First-principles data

1. nickel indium telluride Ni5InTe in P4/mmm: optB86b-vdW density of states within about 0.2 eV of the Fermi level 0.601 states/eV per atom